Relaxed structures from a DFT study of these cases:
- C on Si's site with added F near the interface of SiO2 on the polar faces of 4H-SiC
- C on Si's site near the interface of SiO2 on the polar faces of 4H-SiC

They can include metastable forms and reference structures, such as a clean host or a free molecule. Learned potentials proposed many of the starting structures, and made any amorphous part.

A periodic cell (C92FH8O63Si119, charge +2, net moment 1 μB), relaxed in HSE06:
283
Lattice="11.0972 0 0 -0.4268 11.089 0 -0.8096 0.6209 25.9901" pbc="T T T"
C 4.069 4.606 0.511
C 4.939 1.604 0.649
C 3.182 7.597 0.638
C 7.975 1.015 0.737
C 0.982 5.272 0.737
C 6.165 6.834 0.713
C 8.284 9 0.71
C 10.865 0.08 0.771
C 1.901 2.348 0.761
C 10.025 3.019 0.799
C 7.038 3.858 0.779
C 9.194 6.037 0.823
C 0.194 8.257 0.827
C 5.318 9.788 0.793
C 2.329 10.53 0.766
Si 3.64 2.869 1.228
Si 2.768 5.825 1.164
Si 6.6 2.141 1.339
Si 5.745 5.1 1.29
Si 7.859 7.293 1.348
Si 4.89 8.058 1.337
Si 1.911 8.791 1.342
Si 7.046 10.294 1.275
Si 1.472 0.629 1.378
Si 0.621 3.542 1.371
Si 8.742 4.283 1.38
Si -0.216 6.554 1.446
Si 9.99 9.471 1.372
Si 4.045 11.015 1.359
Si 9.648 1.328 1.492
C 2.768 5.813 3.13
C 6.595 2.114 3.227
C 3.633 2.869 3.164
C 5.74 5.082 3.201
C 7.879 7.286 3.244
C 4.894 8.045 3.233
C 1.92 8.779 3.242
C 7.045 10.276 3.206
C 4.044 11.006 3.245
C 1.483 0.636 3.265
C 9.62 1.347 3.328
C 0.641 3.568 3.256
C 8.735 4.316 3.262
C -0.213 6.538 3.331
C 10.012 9.491 3.268
Si 5.323 3.357 3.836
Si 2.361 4.094 3.811
Si 10.45 4.771 3.838
Si 4.467 6.315 3.824
Si 1.536 7.049 3.823
Si 6.179 0.395 3.856
Si 3.2 1.151 3.852
Si 0.223 1.858 3.913
Si 8.299 2.574 3.857
Si 7.444 5.564 3.857
Si 9.563 7.791 3.865
Si 6.605 8.539 3.859
Si 3.624 9.282 3.866
Si 0.632 10.001 3.876
Si 8.734 10.718 3.898
C 8.297 2.552 5.721
C 5.329 3.357 5.743
C 2.361 4.103 5.731
C 10.448 4.777 5.743
C 4.467 6.323 5.736
C 6.178 0.378 5.75
C 3.199 1.153 5.76
C 0.214 1.873 5.795
C 7.461 5.557 5.761
C 1.508 7.047 5.762
C 9.584 7.786 5.796
C 6.622 8.52 5.779
C 3.618 9.277 5.766
C 0.635 10.009 5.779
C 8.741 10.712 5.784
Si -0.235 6.524 5.965
Si 8.72 4.264 6.301
Si 1.501 0.655 6.399
Si 9.591 1.354 6.372
Si 6.59 2.098 6.363
Si 3.636 2.87 6.382
Si 0.672 3.595 6.362
Si 5.746 5.088 6.36
Si 2.79 5.809 6.38
Si 4.9 8.047 6.382
Si 1.921 8.795 6.387
Si 10.033 9.517 6.4
Si 7.027 10.252 6.405
Si 4.049 11.005 6.389
Si 7.889 7.27 6.452
C 9.604 1.327 8.247
C 6.574 2.1 8.247
C 0.66 3.654 8.246
C 8.745 4.086 8.16
C 5.778 5.127 8.245
C 1.498 0.68 8.292
C 3.639 2.891 8.283
C 9.01 5.464 8.255
C 2.805 5.843 8.283
C 4.889 8.078 8.276
C 1.938 8.817 8.282
C 10.037 9.501 8.288
C 7.017 10.311 8.294
C 4.049 11.022 8.287
F 0.242 6.712 8.421
C 7.868 7.443 8.376
Si 10.095 3.009 8.85
Si 6.979 3.805 8.826
Si 7.879 0.929 8.924
Si 4.893 1.645 8.946
Si 1.948 2.404 8.935
Si 4.091 4.604 8.929
Si 6.151 6.865 8.932
Si 3.216 7.583 8.942
Si 5.32 9.799 8.94
Si 2.367 10.555 8.929
Si -0.632 11.261 8.921
Si 1.223 5.243 8.992
Si 0.286 8.484 8.989
Si 8.293 9.137 8.959
C 8.767 6.453 9.084
C 9.074 6.236 10.554
C 10.059 3.12 10.691
C 6.979 3.874 10.665
C 7.882 0.958 10.827
C 1.916 2.438 10.829
C 4.039 4.633 10.825
C 1.042 5.37 10.816
C 6.144 6.865 10.812
C 3.19 7.595 10.834
C 0.202 8.344 10.799
C 8.295 9.108 10.832
C 5.313 9.812 10.839
C 2.337 10.552 10.81
C -0.658 11.305 10.801
C 4.885 1.674 10.868
Si 8.727 4.408 11.027
Si 1.481 0.704 11.423
Si 5.773 5.12 11.4
Si -0.296 6.61 11.352
Si 7.84 7.374 11.432
Si 10.006 9.595 11.431
Si 9.587 1.457 11.464
Si 6.609 2.196 11.456
Si 3.61 2.925 11.517
Si 0.6 3.634 11.472
Si 2.777 5.875 11.478
Si 4.896 8.097 11.496
Si 1.917 8.837 11.45
Si 7.014 10.33 11.47
Si 4.031 11.029 11.502
C 8.75 4.413 12.758
C -0.302 6.575 13.244
C 1.48 0.714 13.269
C 5.82 5.113 13.267
C 7.892 7.315 13.298
C 1.878 8.831 13.305
C 10.021 9.6 13.278
C 7.018 10.323 13.347
C 9.586 1.494 13.424
C 6.627 2.22 13.373
C 0.564 3.662 13.4
C 2.782 5.89 13.361
C 4.917 8.092 13.423
C 4.021 11.015 13.414
C 3.586 2.954 13.466
Si 8.362 2.935 13.833
Si 10.193 4.835 13.814
Si 7.639 5.477 13.776
Si 9.591 7.856 13.85
Si 4.56 6.331 13.937
Si 1.409 7.102 13.883
Si 0.621 10.086 13.902
Si 8.727 10.817 13.949
Si 6.171 0.474 13.984
Si 3.164 1.181 13.979
Si 0.228 1.908 14.003
Si 5.354 3.45 13.972
Si 6.659 8.572 13.989
Si 2.247 4.227 14.053
Si 3.556 9.251 14.06
C 8.725 4.445 15.087
H 1.206 7.145 15.326
O 9.548 7.972 15.473
O 0.67 10.253 15.536
O 6.057 0.496 15.589
O 2.949 1.062 15.601
O 5.523 3.663 15.592
O 4.805 6.187 15.552
O 7.003 8.597 15.605
O 8.747 10.542 15.569
O 0.433 1.695 15.652
O 1.976 4.511 15.654
O 3.313 8.967 15.661
Si 8.502 9.032 16.145
Si 1.527 0.579 16.24
H 8.707 4.468 16.173
Si 5.184 4.941 16.534
H 10.402 1.827 17.116
Si 2.386 5.161 17.099
O 2.425 6.776 17.06
Si 3.064 8.269 17.128
Si 6.22 0.777 17.164
O 7.454 1.796 17.333
O 3.866 4.596 17.39
O 6.264 5.302 17.664
O 8.772 8.965 17.704
O 1.645 0.429 17.832
O 4.887 1.482 17.76
O 4.524 8.205 17.795
O 6.065 10.419 17.845
O 10.017 1.567 17.959
O 2.065 9.12 18.066
O 1.498 4.612 18.327
Si 8.607 2.18 18.4
O 8.713 3.802 18.509
Si 5.574 9.089 18.636
O 8.948 6.499 18.713
Si 8.389 8.004 18.946
O 6.779 8.092 19.029
Si 1.47 10.339 18.952
Si 4.545 2.24 19.157
O 2.983 2.627 19.266
Si 5.875 5.062 19.265
O 5.471 3.511 19.419
Si 8.695 5.093 19.491
Si 1.879 3.727 19.65
H 4.826 5.964 19.731
O 0.064 10.033 19.668
O 8.173 1.478 19.791
O 4.864 9.586 19.981
O 7.221 5.249 20.14
O 0.526 3.024 20.188
O 2.508 10.675 20.166
O 4.948 1.19 20.305
O 9.038 8.612 20.277
O 9.785 4.868 20.653
Si 4.056 10.784 20.672
Si 10.088 9.702 20.828
O 2.438 4.67 20.873
Si 8.68 1.178 21.288
Si -0.514 3.613 21.293
O 9.255 10.994 21.327
O 9.542 2.477 21.747
O 1.066 6.709 21.77
O -0.243 9.018 22.084
O 7.362 0.939 22.221
Si 1.659 5.253 22.172
O 4.524 10.681 22.222
O 0.417 4.23 22.491
Si 0.198 7.638 22.765
Si 5.637 11.515 23.063
O 9.983 6.784 23.232
O 2.542 5.499 23.512
O 5.244 1.549 23.862
O 8.84 4.447 24.139
O 1.142 7.915 24.063
O 4.109 3.676 24.236
O 9.779 2.007 24.338
O 5.093 5.961 24.334
O 3.944 8.15 24.287
O 6.691 8.214 24.308
O 6.174 10.624 24.294
O 2.629 1.559 24.379
O 2.413 10.095 24.357
O 8.723 10.346 24.36
O 0.012 11.209 24.35
Si 9.608 5.861 24.488
Si 3.686 5.155 24.6
Si 4.083 2.179 24.749
Si 5.329 7.486 24.827
Si 2.451 8.538 24.768
Si 7.322 9.648 24.835
Si 1.513 11.293 24.906
Si 9.645 11.599 24.891
Si 8.811 3.094 25.056
O -0.086 5.641 25.32
O 7.467 2.108 25.355
O 8.587 6.755 25.39
H 1.014 2.971 25.656
H 6.255 4.471 25.675
H -0.634 8.818 25.722
H 4.483 10.418 25.69

A periodic cell (C92FH8O63Si119, charge +1), relaxed in HSE06:
283
Lattice="11.0972 0 0 -0.4268 11.089 0 -0.8096 0.6209 25.9901" pbc="T T T"
C 4.035 4.59 0.506
C 7.955 0.995 0.747
C 4.916 1.587 0.656
C 0.956 5.256 0.739
C 6.143 6.817 0.717
C 3.161 7.581 0.656
C 8.263 8.984 0.718
C 10.84 0.061 0.783
C 1.869 2.331 0.772
C 10.007 2.998 0.797
C 7.016 3.838 0.775
C 9.173 6.02 0.811
C 0.173 8.243 0.833
C 5.299 9.77 0.807
C 2.306 10.512 0.783
Si 3.608 2.851 1.232
Si 2.735 5.809 1.184
Si 6.581 2.123 1.346
Si 5.712 5.078 1.279
Si 7.026 10.271 1.299
Si 1.446 0.612 1.395
Si 0.593 3.533 1.393
Si 8.727 4.265 1.376
Si 7.843 7.275 1.355
Si 4.873 8.04 1.357
Si 1.886 8.771 1.37
Si 9.97 9.45 1.396
Si 4.022 10.996 1.375
Si 9.626 1.313 1.504
Si -0.241 6.538 1.452
C 2.727 5.802 3.143
C 6.574 2.091 3.231
C 3.595 2.848 3.161
C 8.722 4.296 3.245
C 5.69 5.053 3.169
C 7.869 7.258 3.241
C 7.027 10.246 3.231
C 1.453 0.62 3.278
C 9.594 1.333 3.339
C 0.601 3.566 3.275
C -0.241 6.527 3.311
C 4.881 8.024 3.251
C 1.895 8.755 3.266
C 9.987 9.468 3.287
C 4.022 10.983 3.257
Si 5.284 3.329 3.821
Si 2.325 4.083 3.822
Si 7.4 5.521 3.79
Si 4.428 6.293 3.822
Si 6.159 0.369 3.867
Si 3.171 1.13 3.858
Si 0.197 1.854 3.924
Si 8.278 2.57 3.862
Si 10.423 4.801 3.888
Si 1.471 7.024 3.88
Si 9.563 7.751 3.911
Si 6.605 8.495 3.891
Si 3.603 9.254 3.886
Si 0.608 9.979 3.897
Si 8.718 10.703 3.914
C 7.379 5.463 5.637
C 8.268 2.553 5.738
C 5.275 3.312 5.719
C 2.323 4.094 5.736
C 4.43 6.299 5.726
C 6.161 0.348 5.76
C 3.171 1.126 5.763
C 0.189 1.873 5.803
C 10.4 4.813 5.777
C 1.452 7.029 5.798
C 9.574 7.76 5.818
C 6.657 8.445 5.842
C 3.616 9.245 5.786
C 0.612 9.991 5.797
C 8.725 10.721 5.799
Si 8.668 4.28 6.278
Si 5.677 5.037 6.316
Si 1.471 0.643 6.401
Si 9.566 1.373 6.377
Si 6.555 2.086 6.354
Si 3.583 2.85 6.379
Si 0.62 3.613 6.373
Si 2.743 5.813 6.387
Si -0.268 6.531 6.423
Si 7.946 7.044 6.397
Si 4.913 8.006 6.396
Si 1.903 8.761 6.403
Si 9.999 9.509 6.414
Si 7.029 10.234 6.42
Si 4.027 10.978 6.393
C 8.536 4.444 8.131
C 6.517 2.143 8.238
C 5.613 5.039 8.199
C 8.229 6.044 8.203
C 1.485 0.699 8.293
C 9.554 1.484 8.253
C 3.571 2.873 8.281
C 0.617 3.684 8.254
C 2.725 5.858 8.286
C 4.998 8.008 8.286
C 1.916 8.784 8.296
C 10.042 9.622 8.31
C 7.007 10.449 8.311
C 4.03 10.995 8.292
C -0.354 6.583 8.372
F 7.747 8.14 8.42
Si 9.998 3.22 8.816
Si 6.883 3.846 8.801
Si -0.213 0.284 8.915
Si 7.84 1.047 8.918
Si 4.846 1.645 8.937
Si 1.885 2.43 8.925
Si 3.972 4.593 8.912
Si 6.274 6.622 8.879
Si 3.243 7.562 8.925
Si 5.342 9.789 8.934
Si 2.33 10.533 8.924
Si 1.046 5.377 8.955
C 9.422 6.309 9.016
Si 0.202 8.36 8.96
Si 8.37 9.481 9.043
C 9.281 6.23 10.486
C 6.988 3.901 10.646
C 10.057 3.174 10.673
C -0.225 0.267 10.803
C 7.885 1.001 10.825
C 1.913 2.462 10.827
C 4.054 4.646 10.817
C 1.089 5.387 10.839
C 6.227 6.853 10.752
C 3.226 7.604 10.825
C 0.224 8.371 10.822
C 8.336 9.17 10.843
C 5.337 9.826 10.834
C 2.344 10.573 10.809
C 4.886 1.691 10.863
Si 8.736 4.435 11.007
Si 7.924 7.378 11.322
Si 1.494 0.734 11.418
Si 9.594 1.507 11.447
Si 6.607 2.227 11.445
Si 5.789 5.132 11.382
Si -0.191 6.627 11.402
Si 4.941 8.096 11.448
Si 1.939 8.852 11.433
Si 10.059 9.634 11.44
Si 3.61 2.945 11.505
Si 0.613 3.673 11.458
Si 2.801 5.885 11.467
Si 7.023 10.372 11.474
Si 4.04 11.043 11.487
C 8.765 4.462 12.737
C 7.949 7.342 13.215
C 1.498 0.739 13.27
C 5.839 5.142 13.253
C -0.258 6.599 13.281
C 1.911 8.853 13.299
C 10.05 9.637 13.286
C 7.038 10.358 13.341
C 9.598 1.532 13.416
C 6.638 2.251 13.363
C 0.576 3.685 13.399
C 2.811 5.913 13.363
C 4.955 8.104 13.387
C 4.041 11.036 13.406
C 3.6 2.978 13.461
Si 7.657 5.518 13.747
Si 8.373 2.974 13.811
Si 10.213 4.864 13.809
Si 9.629 7.884 13.831
Si 4.583 6.355 13.923
Si 1.452 7.13 13.897
Si 6.695 8.588 13.931
Si 0.655 10.108 13.9
Si 8.748 10.851 13.943
Si 6.186 0.503 13.973
Si 3.182 1.205 13.973
Si 0.243 1.935 13.998
Si 5.367 3.479 13.959
Si 2.262 4.252 14.043
Si 3.591 9.266 14.037
C 8.732 4.483 15.066
H 1.262 7.191 15.341
O 4.828 6.216 15.543
O 9.562 7.99 15.455
O 0.702 10.269 15.537
O 6.068 0.523 15.58
O 2.966 1.089 15.599
O 5.54 3.69 15.581
O 7.029 8.588 15.552
O 3.359 8.974 15.645
O 8.751 10.562 15.564
O 0.441 1.708 15.651
O 1.989 4.534 15.65
Si 8.511 9.044 16.119
Si 1.545 0.601 16.234
H 8.709 4.498 16.152
Si 5.201 4.967 16.521
H 10.406 1.816 17.116
Si 2.404 5.179 17.091
O 2.449 6.794 17.07
Si 3.087 8.287 17.112
Si 6.23 0.789 17.154
O 7.459 1.811 17.334
O 3.885 4.615 17.381
O 6.278 5.322 17.658
O 8.767 8.965 17.68
O 1.653 0.448 17.83
O 4.896 1.482 17.763
O 4.539 8.221 17.798
O 6.085 10.427 17.826
O 10.019 1.565 17.962
O 2.084 9.144 18.045
O 1.513 4.629 18.319
Si 8.611 2.183 18.403
O 8.72 3.804 18.512
Si 5.591 9.106 18.63
O 8.955 6.502 18.703
Si 8.399 8.009 18.928
Si 1.483 10.353 18.942
O 6.789 8.102 19.027
Si 4.554 2.253 19.153
O 2.992 2.643 19.258
Si 5.882 5.075 19.254
O 5.482 3.524 19.405
Si 8.701 5.099 19.488
Si 1.885 3.742 19.641
H 4.832 5.973 19.724
O 0.084 10.039 19.67
O 8.172 1.477 19.791
O 4.889 9.616 19.973
O 7.226 5.261 20.134
O 0.529 3.036 20.171
O 2.524 10.686 20.154
O 4.951 1.212 20.311
O 9.055 8.618 20.253
O 9.788 4.872 20.65
Si 4.068 10.803 20.671
Si -0.998 9.702 20.825
O 2.438 4.681 20.867
Si 8.68 1.176 21.29
Si -0.51 3.613 21.285
O 9.257 10.991 21.319
O 9.549 2.475 21.734
O 1.051 6.707 21.767
O -0.252 9.008 22.084
O 7.362 0.94 22.225
Si 1.656 5.256 22.17
O 4.526 10.689 22.219
O 0.422 4.221 22.482
Si 0.182 7.626 22.774
Si 5.635 11.52 23.075
O 9.969 6.764 23.227
O 2.534 5.502 23.506
O 5.231 1.552 23.863
O 8.834 4.419 24.133
O 1.122 7.901 24.071
O 4.068 3.66 24.235
O 9.759 1.98 24.334
O 5.071 5.945 24.339
O 3.918 8.13 24.295
O 6.66 8.209 24.31
O 6.163 10.62 24.297
O 2.614 1.532 24.385
O 2.391 10.076 24.37
O 8.705 10.325 24.363
O -0.006 11.189 24.363
Si 9.589 5.841 24.489
Si 3.66 5.142 24.61
Si 4.061 2.165 24.76
Si 5.305 7.471 24.839
Si 2.429 8.521 24.791
Si 7.302 9.635 24.849
Si 1.492 11.273 24.927
Si 9.625 11.576 24.907
Si 8.799 3.07 25.062
O -0.106 5.629 25.318
O 7.456 2.078 25.361
O 8.552 6.729 25.373
H 0.969 2.956 25.668
H 6.236 4.442 25.671
H -0.65 8.822 25.729
H 4.467 10.4 25.704

A periodic cell (C92FH8O63Si119, charge +1), relaxed in HSE06:
283
Lattice="11.0972 0 0 -0.4268 11.089 0 -0.8096 0.6209 25.9901" pbc="T T T"
C 4.052 4.588 0.527
C 7.963 0.993 0.741
C 4.928 1.579 0.66
C 0.967 5.248 0.733
C 6.153 6.812 0.725
C 3.167 7.572 0.658
C 8.273 8.979 0.718
C 10.853 0.054 0.78
C 1.893 2.318 0.756
C 10.014 2.995 0.793
C 7.02 3.836 0.78
C 9.181 6.015 0.812
C 0.184 8.236 0.828
C 5.307 9.763 0.803
C 2.319 10.496 0.784
Si 3.626 2.845 1.24
Si 2.743 5.804 1.196
Si 6.59 2.12 1.35
Si 5.729 5.079 1.306
Si 7.034 10.271 1.288
Si 1.463 0.602 1.388
Si 0.614 3.516 1.367
Si 8.727 4.262 1.375
Si -0.229 6.532 1.445
Si 7.853 7.27 1.36
Si 4.876 8.034 1.356
Si 1.894 8.757 1.377
Si 9.981 9.443 1.391
Si 4.034 10.988 1.375
Si 9.635 1.307 1.496
C 6.587 2.092 3.236
C 3.621 2.846 3.169
C 0.632 3.536 3.237
C 8.721 4.294 3.245
C 5.72 5.065 3.211
C 2.733 5.797 3.16
C 4.879 8.021 3.247
C 7.034 10.251 3.215
C 1.475 0.606 3.268
C 9.605 1.323 3.33
C -0.235 6.509 3.3
C 7.877 7.266 3.251
C 1.899 8.736 3.277
C 10.002 9.458 3.281
C 4.035 10.979 3.258
Si 5.31 3.337 3.841
Si 2.341 4.071 3.819
Si 10.448 4.757 3.828
Si 7.436 5.543 3.85
Si 4.433 6.293 3.842
Si 6.172 0.373 3.866
Si 3.189 1.128 3.859
Si 0.215 1.831 3.904
Si 8.295 2.564 3.86
Si 1.46 7.006 3.911
Si 9.578 7.742 3.907
Si 6.596 8.51 3.864
Si 3.604 9.252 3.885
Si 0.621 9.971 3.893
Si 8.729 10.689 3.904
C 8.291 2.545 5.734
C 5.321 3.345 5.745
C 2.344 4.077 5.73
C 10.434 4.699 5.663
C 6.179 0.366 5.762
C 3.196 1.135 5.766
C 0.209 1.821 5.778
C 7.45 5.541 5.753
C 4.423 6.306 5.75
C 9.572 7.75 5.812
C 6.6 8.498 5.79
C 3.601 9.257 5.782
C 0.626 9.986 5.791
C 8.733 10.689 5.788
C 1.385 6.996 5.858
Si 0.652 3.541 6.34
Si 8.735 4.26 6.277
Si 1.5 0.625 6.404
Si 9.588 1.336 6.362
Si 6.594 2.097 6.361
Si 3.623 2.862 6.38
Si 5.721 5.084 6.354
Si 2.717 5.8 6.409
Si -0.421 6.362 6.404
Si 7.884 7.254 6.417
Si 4.878 8.025 6.388
Si 1.894 8.761 6.418
Si 10.029 9.486 6.408
Si 7.025 10.229 6.404
Si 4.049 10.994 6.394
C 8.928 4.349 8.132
C 9.59 1.36 8.238
C 6.657 2.17 8.245
C 0.689 3.508 8.217
C 5.742 5.141 8.239
C 9.952 5.619 8.209
C 1.524 0.665 8.299
C 3.654 2.895 8.28
C 2.655 5.834 8.302
C 4.902 8.061 8.284
C 2.025 8.932 8.308
C 10.041 9.572 8.304
C 7.043 10.257 8.298
C 4.118 11.077 8.291
C 7.973 7.257 8.366
F 0.332 7.196 8.464
Si 10.097 3.041 8.816
Si 7.064 3.923 8.797
Si -0.207 0.226 8.914
Si 7.902 0.921 8.913
Si 4.951 1.706 8.937
Si 1.967 2.384 8.918
Si 4.01 4.629 8.914
Si 0.857 5.211 8.905
Si 6.166 6.844 8.932
Si 3.181 7.576 8.934
Si 5.331 9.795 8.937
Si 2.44 10.614 8.932
C 9.016 6.401 9.018
Si 0.365 8.697 9.043
Si 8.34 9.076 8.961
C 9.108 6.269 10.488
C 7.01 3.915 10.643
C 10.065 3.139 10.672
C 7.895 0.971 10.818
C 1.927 2.459 10.824
C 4.041 4.653 10.814
C 1.011 5.384 10.788
C 6.15 6.882 10.805
C 3.186 7.614 10.834
C 0.224 8.419 10.841
C 8.313 9.118 10.829
C 5.322 9.827 10.838
C 2.365 10.594 10.82
C -0.647 11.34 10.803
C 4.912 1.709 10.862
Si 8.759 4.426 11.005
Si -0.256 6.645 11.332
Si 1.497 0.736 11.422
Si 6.633 2.227 11.432
Si 5.776 5.138 11.38
Si 2.754 5.884 11.433
Si 7.851 7.383 11.395
Si 10.019 9.634 11.445
Si 9.598 1.482 11.451
Si 3.619 2.949 11.502
Si 0.607 3.661 11.451
Si 4.893 8.112 11.483
Si 1.941 8.878 11.465
Si 7.025 10.344 11.456
Si 4.053 11.063 11.498
C 8.769 4.458 12.735
C -0.295 6.613 13.229
C 1.49 0.74 13.273
C 5.828 5.136 13.25
C 2.78 5.91 13.335
C 7.907 7.337 13.269
C 1.898 8.865 13.32
C 10.024 9.638 13.29
C 7.029 10.346 13.336
C 9.594 1.524 13.419
C 6.645 2.252 13.355
C 0.571 3.686 13.392
C 4.924 8.112 13.414
C 4.039 11.046 13.414
C 3.597 2.978 13.459
Si 8.377 2.971 13.81
Si 10.209 4.87 13.797
Si 7.648 5.507 13.754
Si 9.599 7.887 13.835
Si 4.559 6.35 13.912
Si 1.422 7.128 13.867
Si 0.631 10.114 13.906
Si 8.732 10.848 13.949
Si 6.188 0.504 13.969
Si 3.175 1.209 13.976
Si 0.236 1.936 13.999
Si 5.366 3.474 13.954
Si 2.254 4.252 14.036
Si 6.668 8.59 13.965
Si 3.574 9.279 14.061
C 8.735 4.479 15.065
H 1.211 7.155 15.312
O 4.798 6.202 15.532
O 9.55 7.994 15.461
O 0.677 10.277 15.543
O 6.081 0.529 15.577
O 2.957 1.089 15.601
O 5.538 3.683 15.578
O 1.987 4.534 15.643
O 7.009 8.607 15.585
O 8.739 10.568 15.572
O 0.436 1.719 15.653
O 3.339 8.999 15.668
Si 8.502 9.05 16.131
Si 1.535 0.605 16.238
H 8.712 4.496 16.15
Si 5.19 4.961 16.513
H 10.402 1.829 17.112
Si 2.397 5.182 17.085
O 2.434 6.797 17.055
Si 3.074 8.289 17.123
Si 6.227 0.791 17.153
O 7.455 1.813 17.343
O 3.876 4.614 17.379
O 6.27 5.325 17.647
O 8.771 8.973 17.691
O 1.65 0.448 17.833
O 4.889 1.488 17.753
O 4.528 8.215 17.803
O 6.071 10.429 17.828
O 10.018 1.572 17.958
O 2.073 9.137 18.064
O 1.511 4.635 18.319
Si 8.612 2.187 18.406
O 8.72 3.809 18.515
Si 5.582 9.105 18.63
O 8.954 6.508 18.708
Si 8.396 8.015 18.935
O 6.785 8.107 19.025
Si 1.477 10.357 18.95
Si 4.551 2.255 19.146
Si 5.878 5.078 19.245
O 2.989 2.646 19.256
O 5.48 3.526 19.397
Si 8.698 5.104 19.49
Si 1.885 3.748 19.641
H 4.826 5.975 19.714
O 0.076 10.046 19.677
O 8.18 1.479 19.795
O 4.879 9.613 19.974
O 7.219 5.266 20.127
O 0.527 3.046 20.17
O 2.519 10.694 20.16
O 4.953 1.212 20.301
O 9.048 8.623 20.263
O 9.782 4.878 20.656
Si 4.066 10.806 20.67
Si -1.001 9.704 20.832
O 2.442 4.682 20.87
Si 8.685 1.18 21.295
Si -0.509 3.62 21.288
O 9.259 10.995 21.331
O 9.553 2.48 21.738
O 1.061 6.707 21.772
O -0.249 9.006 22.087
O 7.365 0.946 22.227
Si 1.664 5.256 22.177
O 4.53 10.696 22.218
O 0.425 4.225 22.485
Si 0.186 7.624 22.775
Si 5.641 11.521 23.076
O 9.972 6.762 23.224
O 2.541 5.5 23.516
O 5.24 1.552 23.867
O 8.842 4.415 24.128
O 1.124 7.896 24.074
O 4.065 3.656 24.245
O 9.763 1.973 24.334
O 5.081 5.936 24.346
O 3.924 8.117 24.302
O 6.665 8.202 24.313
O 6.172 10.615 24.293
O 2.627 1.519 24.389
O 2.401 10.064 24.367
O 8.713 10.319 24.363
O 0.004 11.184 24.363
Si 9.596 5.837 24.486
Si 3.668 5.139 24.622
Si 4.069 2.159 24.765
Si 5.314 7.462 24.846
Si 2.434 8.51 24.793
Si 7.31 9.629 24.848
Si 1.504 11.26 24.928
Si 9.635 11.57 24.905
Si 8.802 3.068 25.058
O -0.095 5.629 25.31
O 7.455 2.084 25.355
O 8.558 6.722 25.373
H 1.017 2.932 25.651
H 6.225 4.447 25.676
H -0.633 8.818 25.723
H 4.468 10.391 25.7
